First-principles data

low-density amorphous InGaZnO4 (5.24 g/cm³), O atom (bonded to 1 In, 1 Ga and 1 Zn; 2.74 Å from the defect) at interstitial H (charge +1; as a hydroxyl; nearest metals Zn at 2.4 Å, In at 2.5 Å, In at 2.7 Å, In at 2.7 Å and Zn at 3.6 Å) / r2SCAN meta-GGA (remark: not checked against measurements; a learned potential made the glass; without the cell's charged background, about 0.2 eV higher per unit of positive charge; with the core hole its sign may differ) / initial-state O 1s core-level shift (CLS) from the mean O binding energy in the defect-free film 0.18 eV / initial-state oxygen 1s core-electron binding energy minus that of the same atom without the defect 0.45 eV
interstitial C at the asymmetric 48.9° Σ51 (1 -4 0)/(-10 -2 7) grain boundary in bcc Mo, site ranked 10 of 123 from the most stable by a learned potential, 0.81 solute atoms per nm² / DFT (PBEsol) (remark: not checked against measurements; the solute changed the boundary's structure) / binding energy relative to the solute's most stable bulk Mo site, negative when bound -2.02 eV